Relaxed structures from a DFT study of H on N's site at the threading screw (c-type) dislocation in AlN (P63mc)

They can include metastable forms and reference structures, such as a clean host or a free molecule. Learned potentials proposed many of the starting structures, and made any amorphous part.

The defect in the dipole's cell (Al336HN335, charge +2), relaxed in r2SCAN:
672
Lattice="17.0646 -18.8737 2.4891 20.2065 18.8737 -2.4891 0 0 9.9566" pbc="T T T"
N 26.641 11.691 -1.428
N 17.362 11.694 -1.329
N 15.785 14.395 -1.319
N 20.451 11.7 -1.209
N 23.547 11.703 -1.244
N 18.885 14.417 -1.1
N 21.995 14.411 -1.056
Al 14.23 9.884 -1.016
Al 26.667 9.894 -0.885
Al 15.801 7.219 -0.824
Al 25.103 7.214 -0.758
Al 17.347 9.889 -0.767
Al 15.78 12.565 -0.827
N 20.423 17.114 -0.804
Al 18.897 7.193 -0.65
Al 20.45 9.892 -0.658
Al 23.555 9.9 -0.699
Al 25.116 12.588 -0.685
Al 17.346 4.503 -0.558
Al 22.001 7.199 -0.627
Al 18.894 12.589 -0.624
Al 22.004 12.591 -0.58
Al 20.447 4.501 -0.468
Al 23.553 4.509 -0.525
Al 17.319 15.279 -0.509
Al 20.444 15.281 -0.395
Al 18.901 1.81 -0.229
Al 22 1.813 -0.217
N 4.907 4.512 -0.112
Al 23.512 -0.872 0.146
Al 1.79 0.888 0.08
Al 4.89 0.888 0.082
Al 35.941 0.881 0.123
N 30.996 1.724 0.121
N 7.976 4.619 0.094
Al 14.124 -0.922 0.196
Al 7.935 0.933 0.243
Al 32.77 0.875 0.242
N 9.331 2.077 0.167
N 32.812 4.492 0.192
Al 29.541 -1.335 0.421
Al 26.528 -0.897 0.351
N 9.597 7.211 0.406
Al 15.771 -3.579 0.493
Al 6.45 3.6 0.476
N 11.068 -4.497 0.593
Al 25.069 -3.593 0.571
N 11.158 4.503 0.587
N 29.691 4.52 0.644
N 11.156 9.897 0.558
N 29.743 -4.494 0.714
Al 11.062 1.501 0.669
Al 12.669 -3.525 0.819
Al 7.977 6.35 0.809
N 12.709 7.203 0.763
Al 26.606 -6.335 0.923
Al 31.303 3.617 0.894
Al 9.445 3.772 0.879
N 28.182 7.204 0.864
N 14.259 9.894 0.885
N 7.975 -4.479 1.046
Al 28.075 -3.717 1.036
N 12.875 1.959 1.036
N 26.63 9.886 1.015
N 26.597 4.53 1.107
N 14.284 4.551 1.096
N 15.818 7.207 1.077
N 25.072 7.205 1.139
N 17.364 9.894 1.131
N 15.817 12.584 1.067
Al 11.133 -6.277 1.171
N 31.179 -1.783 1.158
N 9.56 -1.73 1.212
N 28.115 1.875 1.244
Al 11.116 6.3 1.169
N 18.903 7.18 1.25
N 20.449 9.897 1.242
N 23.537 9.905 1.201
N 25.088 12.603 1.217
Al 9.573 -8.979 1.307
Al 29.729 -6.308 1.291
N 4.894 -4.468 1.337
N 17.35 4.471 1.342
Al 29.777 6.319 1.26
N 21.993 7.187 1.274
Al 12.672 8.99 1.326
N 18.905 12.609 1.275
N 21.994 12.609 1.319
N 20.447 4.471 1.434
N 23.542 4.478 1.377
N 17.357 15.317 1.384
Al 8.016 -6.29 1.541
Al 9.564 -3.61 1.501
N 6.421 -1.768 1.519
Al 28.22 9.002 1.454
Al 14.233 11.67 1.484
N 20.448 15.31 1.503
Al 31.248 -3.623 1.63
N 34.336 -1.735 1.622
Al 29.767 1.254 1.576
N 15.776 1.746 1.578
N 25.093 1.765 1.578
Al 12.705 3.678 1.557
Al 28.183 3.746 1.584
Al 14.236 6.338 1.576
Al 26.646 6.341 1.631
Al 15.791 8.996 1.623
N 3.336 -1.763 1.66
N 18.891 1.766 1.672
N 22.003 1.767 1.686
Al 25.099 9.002 1.71
Al 17.352 11.671 1.748
Al 26.651 11.664 1.655
Al 15.811 14.337 1.749
Al 17.336 6.292 1.812
Al 18.897 8.983 1.797
Al 22 8.993 1.828
Al 23.553 11.692 1.834
Al 6.465 -3.602 1.906
Al 15.774 3.603 1.913
Al 20.444 6.292 1.909
Al 23.548 6.302 1.855
Al 20.45 11.686 1.867
N 17.316 -0.931 1.993
N 20.451 -0.924 1.993
N 1.783 0.929 1.98
N 4.891 0.935 1.987
N 35.93 0.934 2.018
Al 25.099 3.618 1.958
Al 18.897 14.379 1.977
Al 22.003 14.383 2.021
Al 3.353 -3.594 2.067
N 14.103 -0.977 2.117
N 23.591 -0.924 2.051
N 7.939 0.946 2.107
N 32.754 0.993 2.146
Al 18.884 3.599 2.075
Al 21.993 3.602 2.091
Al 7.879 -0.881 2.214
N 26.742 -0.93 2.236
Al 10.67 -0.715 2.196
Al 14.14 0.944 2.185
N 18.856 -14.375 2.325
N 18.884 -3.609 2.265
N 22.008 -3.605 2.296
Al 4.887 -0.905 2.327
Al 32.78 -0.889 2.287
Al 17.321 0.909 2.337
Al 26.58 0.906 2.28
Al 20.446 17.071 2.271
N 15.727 -14.381 2.415
N 20.437 -6.289 2.448
N 15.759 -3.618 2.388
Al 1.789 -0.905 2.367
Al 35.94 -0.905 2.368
Al 20.437 0.911 2.376
Al 23.541 0.919 2.382
N 10.972 1.002 2.43
N 6.467 3.626 2.382
N 17.308 -11.689 2.508
N 20.422 -11.675 2.483
N 18.873 -8.987 2.519
N 17.322 -6.299 2.491
N 25.135 -3.597 2.473
N 23.522 -11.638 2.607
N 15.763 -9.004 2.626
N 21.984 -8.969 2.56
N 23.558 -6.286 2.558
N 14.19 -11.684 2.681
N 25.107 -8.978 2.748
N 14.21 -6.337 2.685
N 12.64 -3.679 2.724
Al 15.748 -1.767 2.727
Al 18.881 -1.78 2.67
Al 22.004 -1.778 2.7
Al 3.347 1.786 2.667
N 9.55 3.7 2.738
N 8.022 6.331 2.708
Al 20.416 -15.291 2.848
N 26.671 -6.284 2.824
Al 25.143 -1.767 2.848
Al 6.429 1.79 2.768
Al 34.411 1.783 2.78
N 31.285 3.67 2.776
Al 17.311 -15.292 2.867
N 12.642 -8.989 2.876
Al 20.437 -4.473 2.923
N 28.249 -3.589 2.923
Al 14.206 -15.296 3.034
Al 18.874 -12.594 3.028
N 11.077 -11.675 2.984
Al 17.333 -4.477 2.968
Al 23.546 -4.471 3.027
Al 9.489 1.854 3.041
Al 4.904 4.489 2.963
Al 15.771 -12.593 3.126
Al 21.969 -12.582 3.078
Al 17.333 -9.896 3.14
Al 20.427 -9.883 3.109
Al 18.884 -7.181 3.073
Al 21.981 -7.171 3.109
N 11.085 -6.297 3.071
N 11.158 6.279 3.07
Al 23.517 -9.863 3.23
N 9.534 -8.984 3.206
Al 15.791 -7.203 3.189
N 29.783 -6.282 3.193
Al 14.245 -4.534 3.172
Al 7.974 4.525 3.225
N 29.742 6.311 3.16
N 12.709 8.973 3.226
Al 14.229 -9.887 3.316
Al 25.081 -7.183 3.298
Al 26.629 -4.487 3.338
Al 12.729 -1.955 3.31
H 30.011 -1.381 3.328
Al 31.449 1.924 3.322
Al 32.897 4.537 3.254
Al 12.671 -12.576 3.37
N 7.955 -6.324 3.442
N 9.422 -3.719 3.371
Al 28.353 -1.799 3.375
N 29.702 1.129 3.435
N 28.131 3.721 3.442
N 28.192 8.997 3.354
N 14.27 11.667 3.383
Al 26.632 -9.878 3.485
Al 12.681 -7.193 3.469
N 31.365 -3.584 3.524
N 12.672 3.524 3.455
N 14.251 6.272 3.471
N 26.619 6.325 3.529
Al 9.563 7.19 3.476
N 15.812 8.973 3.522
Al 11.125 -9.88 3.611
Al 28.189 -7.193 3.61
N 25.083 8.998 3.609
Al 11.122 9.878 3.637
N 17.378 11.667 3.644
N 26.633 11.678 3.556
N 15.856 14.342 3.637
Al 11.102 -4.504 3.658
Al 11.073 4.494 3.684
Al 29.784 4.546 3.749
N 17.353 6.266 3.711
N 18.912 8.971 3.696
N 22 8.986 3.729
N 23.547 11.704 3.735
Al 9.568 -7.196 3.826
Al 29.759 -4.527 3.813
N 6.424 -3.571 3.815
N 10.964 -1.373 3.792
N 15.792 3.562 3.804
N 20.451 6.272 3.809
N 23.54 6.28 3.755
N 20.458 11.692 3.768
N 25.088 3.582 3.859
Al 12.662 7.184 3.853
Al 28.218 7.218 3.939
N 18.912 14.398 3.877
N 22.005 14.41 3.923
N 3.334 -3.566 3.966
N 18.894 3.572 3.973
N 21.994 3.573 3.989
Al 14.229 9.868 3.966
N 7.899 -0.864 4.061
N 14.133 0.866 4.1
N 26.58 0.885 4.124
Al 28.048 1.988 4.106
Al 14.2 4.483 4.15
Al 26.661 9.888 4.098
Al 15.806 12.534 4.148
Al 7.966 -4.585 4.162
Al 9.286 -2.048 4.197
N 4.873 -0.872 4.226
N 32.82 -0.841 4.173
N 17.32 0.877 4.23
Al 26.626 4.583 4.226
Al 15.779 7.183 4.155
Al 25.092 7.223 4.224
Al 17.347 9.867 4.211
N 20.453 17.11 4.173
N 1.784 -0.873 4.266
N 35.949 -0.869 4.262
N 20.443 0.882 4.274
N 23.546 0.887 4.279
Al 12.466 1.764 4.257
Al 18.889 7.183 4.327
Al 20.449 9.886 4.32
Al 23.551 9.903 4.281
Al 25.116 12.591 4.294
Al 4.899 -4.495 4.415
Al 31.325 -1.918 4.401
Al 17.318 4.49 4.418
Al 21.995 7.197 4.352
Al 18.902 12.574 4.354
Al 22.006 12.59 4.399
Al 20.437 4.497 4.51
Al 23.545 4.509 4.454
Al 17.354 15.255 4.465
N 15.815 -1.823 4.623
N 18.909 -1.808 4.569
N 22.032 -1.804 4.598
N 3.37 1.813 4.567
Al 15.714 1.801 4.598
Al 20.459 15.277 4.583
N 20.418 -15.258 4.749
Al 3.343 -1.802 4.744
Al 6.428 -1.802 4.655
N 25.186 -1.802 4.745
Al 34.392 -1.806 4.678
N 6.51 1.813 4.669
Al 18.869 1.806 4.741
Al 25.098 1.828 4.695
N 34.433 1.826 4.674
N 17.302 -15.259 4.766
N 20.458 -4.492 4.824
Al 21.988 1.813 4.767
N 14.185 -15.252 4.927
N 18.873 -12.575 4.928
N 17.341 -4.504 4.867
N 23.586 -4.488 4.93
N 9.694 1.859 4.898
N 4.933 4.502 4.866
N 15.756 -12.573 5.025
N 21.984 -12.565 4.979
N 17.329 -9.894 5.04
N 20.438 -9.878 5.01
N 18.891 -7.191 4.973
N 22.005 -7.179 5.01
N 23.546 -9.867 5.129
N 15.791 -7.226 5.088
N 14.272 -4.611 5.068
N 12.915 -2.069 5.144
Al 17.356 -0.882 5.064
Al 20.455 -0.881 5.066
Al 23.571 -0.874 5.114
Al 1.817 0.889 5.06
Al 4.93 0.885 5.071
Al 35.996 0.887 5.101
N 31.524 2.054 5.124
N 8.054 4.517 5.115
Al 17.308 -17.087 5.17
N 14.208 -9.88 5.215
N 25.12 -7.189 5.195
N 26.706 -4.496 5.221
Al 14.312 -0.926 5.222
Al 8.124 0.927 5.173
N 32.883 4.587 5.153
N 12.648 -12.547 5.262
Al 18.896 -3.576 5.344
N 28.428 -1.755 5.274
Al 26.721 -0.898 5.305
Al 32.954 0.924 5.296
Al 18.871 -14.391 5.402
N 26.668 -9.885 5.383
N 12.651 -7.201 5.371
Al 22.001 -3.575 5.373
N 9.61 7.194 5.374
Al 15.773 -14.387 5.494
N 11.093 -9.88 5.511
N 28.235 -7.2 5.508
Al 20.438 -6.273 5.525
Al 15.798 -3.593 5.454
Al 6.475 3.582 5.47
N 11.155 9.879 5.536
Al 17.332 -11.692 5.586
Al 20.425 -11.684 5.56
Al 18.884 -8.983 5.596
Al 21.978 -8.973 5.639
Al 17.343 -6.284 5.566
Al 23.54 -6.277 5.636
N 11.089 -4.496 5.557
Al 25.106 -3.579 5.564
Al 11.184 -1.495 5.645
Al 29.891 1.348 5.555
N 11.179 4.499 5.578
N 29.762 4.53 5.646
Al 23.512 -11.667 5.694
Al 15.796 -9 5.706
N 9.538 -7.193 5.727
N 29.823 -4.521 5.697
N 12.706 7.188 5.75
Al 14.236 -11.671 5.758
Al 25.081 -8.986 5.825
Al 14.271 -6.343 5.778
Al 9.578 3.528 5.801
Al 8.016 6.293 5.779
N 28.191 7.214 5.838
Al 26.641 -6.298 5.895
Al 12.802 -3.766 5.852
Al 28.217 -3.592 5.947
N 28.152 1.94 5.939
Al 31.425 3.725 5.943
N 14.26 9.878 5.864
Al 12.682 -8.985 5.955
N 9.371 -1.952 6.01
N 14.271 4.483 6.032
N 26.643 9.907 5.997
N 15.839 12.539 6.046
Al 11.131 -11.662 6.069
Al 11.131 -6.292 6.136
N 7.963 -4.543 6.066
N 26.631 4.542 6.122
N 15.812 7.185 6.05
N 25.084 7.211 6.123
N 17.369 9.874 6.11
N 12.688 1.734 6.197
Al 11.113 6.279 6.16
Al 29.785 6.328 6.237
N 18.906 7.176 6.228
N 20.454 9.894 6.221
N 23.543 9.909 6.18
N 25.1 12.614 6.193
Al 9.575 -8.979 6.284
Al 29.742 -6.318 6.287
N 4.896 -4.462 6.315
N 31.402 -1.875 6.263
N 17.351 4.474 6.321
N 21.999 7.187 6.253
Al 12.673 8.977 6.305
N 18.912 12.599 6.255
N 22.002 12.61 6.298
N 20.454 4.472 6.412
N 23.555 4.475 6.354
Al 28.228 9.011 6.432
N 17.365 15.295 6.37
Al 8.01 -6.33 6.544
Al 9.542 -3.671 6.529
N 15.824 1.774 6.502
Al 12.682 3.615 6.487
Al 28.222 3.661 6.507
Al 14.231 6.293 6.53
Al 14.234 11.658 6.456
N 20.456 15.308 6.482
Al 31.34 -3.713 6.609
N 3.356 -1.759 6.646
N 34.428 -1.772 6.577
N 6.471 -1.739 6.551
N 18.906 1.77 6.643
N 25.152 1.756 6.596
Al 26.663 6.344 6.615
Al 15.789 8.98 6.597
Al 26.675 11.697 6.633
N 22.017 1.771 6.667
Al 25.109 9.012 6.688
Al 17.363 11.649 6.729
Al 15.838 14.277 6.743
Al 29.907 -1.016 6.824
Al 17.338 6.291 6.79
Al 23.557 6.302 6.831
Al 18.902 8.977 6.776
Al 22.006 8.994 6.806
Al 20.458 11.684 6.846
Al 23.564 11.698 6.812
Al 6.472 -3.596 6.886
Al 15.78 3.607 6.891
Al 25.121 3.617 6.933
Al 20.449 6.292 6.887
Al 3.361 -3.591 7.05
N 17.355 -0.93 6.97
N 20.459 -0.922 6.968
N 23.572 -0.926 7.01
N 1.809 0.93 6.96
N 4.935 0.937 6.967
N 35.973 0.932 7.003
Al 18.891 3.601 7.049
Al 18.908 14.371 6.955
Al 22.014 14.385 6.999
N 17.318 -17.058 7.069
N 14.307 -0.941 7.087
N 8.146 0.983 7.093
Al 22.003 3.604 7.069
N 18.893 -3.61 7.245
N 26.718 -0.962 7.203
Al 8.106 -0.939 7.16
Al 32.916 -0.922 7.246
Al 11.577 0.717 7.179
N 30.024 0.709 7.213
Al 14.367 0.886 7.197
Al 26.751 0.949 7.207
N 32.924 0.922 7.158
N 18.874 -14.373 7.303
N 22.006 -3.607 7.274
Al 1.81 -0.904 7.348
Al 4.926 -0.902 7.31
Al 35.977 -0.91 7.346
Al 17.357 0.911 7.31
Al 23.566 0.916 7.344
Al 20.459 17.07 7.251
N 15.758 -14.365 7.393
N 20.441 -6.294 7.426
N 15.78 -3.62 7.36
N 11.273 -1 7.41
Al 20.451 0.913 7.351
N 6.488 3.623 7.366
N 17.319 -11.683 7.487
N 20.433 -11.681 7.462
N 18.879 -8.989 7.498
N 21.991 -8.983 7.539
N 17.33 -6.302 7.467
N 23.555 -6.297 7.536
N 25.118 -3.61 7.459
N 23.545 -11.674 7.59
N 15.772 -8.994 7.607
Al 3.372 1.787 7.642
N 14.212 -11.653 7.659
N 25.104 -9.001 7.722
N 14.226 -6.324 7.679
N 12.697 -3.695 7.712
Al 15.816 -1.784 7.749
Al 18.898 -1.78 7.652
Al 21.996 -1.778 7.674
Al 6.501 1.773 7.704
N 9.607 3.684 7.706
N 8.035 6.34 7.671
Al 17.331 -15.289 7.846
Al 20.433 -15.292 7.827
N 26.653 -6.341 7.786
N 28.198 -3.717 7.825
Al 25.084 -1.765 7.795
Al 34.444 1.78 7.784
N 31.3 3.56 7.831
N 12.647 -8.978 7.855
Al 17.343 -4.484 7.943
Al 20.438 -4.478 7.902
Al 4.915 4.482 7.944
Al 14.237 -15.273 7.999
Al 18.882 -12.593 8.007
N 11.091 -11.655 7.97
N 11.089 -6.272 8.037
Al 23.532 -4.482 8.009
Al 12.758 -1.849 8.019
Al 31.284 1.682 8.022
Al 15.782 -12.582 8.103
Al 21.979 -12.594 8.06
Al 17.338 -9.893 8.12
Al 20.431 -9.889 8.088
Al 18.887 -7.184 8.052
Al 21.98 -7.182 8.088
N 11.162 6.301 8.061
N 29.737 6.271 8.136
Al 23.523 -9.89 8.206
N 9.539 -8.964 8.185
Al 15.801 -7.198 8.177
N 29.775 -6.309 8.184
Al 14.273 -4.519 8.199
Al 8.002 4.538 8.154
N 12.711 8.988 8.204
Al 14.237 -9.871 8.298
Al 25.068 -7.212 8.272
Al 26.597 -4.559 8.28
Al 28.016 -1.979 8.319
Al 9.519 1.96 8.291
Al 32.893 4.477 8.256
N 28.196 8.987 8.332
Al 12.7 -12.536 8.356
Al 12.684 -7.182 8.443
N 7.995 -6.265 8.439
N 9.574 -3.519 8.427
N 28.168 3.544 8.43
N 12.824 3.723 8.357
N 14.291 6.329 8.431
N 14.26 11.685 8.355
Al 26.631 -9.897 8.461
N 31.415 -3.748 8.484
N 26.639 6.298 8.511
Al 9.565 7.194 8.46
N 15.819 8.999 8.497
Al 11.128 -9.866 8.593
Al 28.179 -7.213 8.591
N 29.814 -1.45 8.606
Al 11.146 4.509 8.644
N 25.091 8.994 8.586
Al 11.119 9.878 8.615
Al 11.173 -4.488 8.656
Al 29.785 4.489 8.704
N 17.364 6.28 8.692
N 23.547 6.278 8.731
N 18.911 8.983 8.677
N 22.001 8.988 8.707
Al 9.584 -7.176 8.818
Al 29.731 -4.535 8.771
N 6.454 -3.555 8.777
N 11.283 1.375 8.774
N 15.822 3.576 8.8
N 25.091 3.572 8.83
N 20.456 6.276 8.787
Al 12.679 7.201 8.819
N 3.351 -3.564 8.948
N 18.911 3.574 8.948
Al 28.227 7.206 8.922
N 14.348 0.868 9.044
N 22.003 3.575 8.968
Al 8.046 -4.477 9.12
N 8.113 -0.86 9.074
N 32.888 -0.899 9.136
N 26.668 0.866 9.131
Al 14.281 4.591 9.148
Al 31.482 -2.045 9.202
Al 9.781 -1.758 9.228
N 1.799 -0.875 9.247
N 4.925 -0.87 9.203
N 35.961 -0.877 9.248
N 17.372 0.877 9.21
N 23.554 0.876 9.24
Al 12.962 2.053 9.18
Al 26.643 4.544 9.173
N 20.458 0.881 9.25
Al 4.928 -4.483 9.391
Al 28.094 1.949 9.361
N 3.337 1.814 9.541
Al 6.532 -1.794 9.571
N 18.877 -1.807 9.554
N 21.992 -1.807 9.577
N 6.432 1.829 9.599
Al 15.818 1.808 9.639
Al 25.102 1.822 9.633
N 17.312 -15.259 9.747
N 20.43 -15.258 9.726
Al 3.374 -1.799 9.715
N 15.738 -1.808 9.65
N 25.069 -1.815 9.695
Al 34.42 -1.82 9.675
N 34.321 1.801 9.688
N 17.314 -4.498 9.847
N 20.438 -4.494 9.803
N 14.198 -15.263 9.901
N 18.872 -12.574 9.907
N 23.552 -4.502 9.909
N 12.556 -1.856 9.876
N 15.755 -12.574 10.004
N 21.987 -12.571 9.96
N 17.319 -9.887 10.02
N 20.432 -9.88 9.989
N 18.877 -7.189 9.953
N 21.991 -7.185 9.988
Al 20.427 -0.881 10.048
N 23.539 -9.875 10.104
N 15.764 -7.201 10.074
N 14.193 -4.515 10.09
Al 17.316 -0.88 10.055
Al 17.328 -17.087 10.151
N 14.199 -9.886 10.198
N 25.094 -7.216 10.173
N 26.624 -4.583 10.181
N 27.91 -2.047 10.179
N 12.641 -12.588 10.256
N 12.635 -7.196 10.341
Al 18.877 -3.577 10.323
Al 18.878 -14.39 10.38
N 26.664 -9.886 10.362
Al 21.979 -3.578 10.353
Al 15.774 -14.389 10.468
Al 20.426 -11.686 10.538
N 11.089 -9.892 10.492
N 28.217 -7.205 10.492
Al 17.329 -6.278 10.549
Al 20.428 -6.275 10.504
Al 17.328 -11.689 10.564
Al 18.878 -8.982 10.575
Al 21.973 -8.976 10.616
Al 23.526 -6.285 10.614
Al 14.228 -11.685 10.739
Al 23.516 -11.672 10.664
Al 15.782 -8.989 10.686
N 9.541 -7.188 10.714
Al 25.071 -8.998 10.804
Al 14.229 -6.292 10.751
Al 12.675 -8.982 10.933
Al 11.123 -11.682 11.042
N 17.277 -17.064 12.053
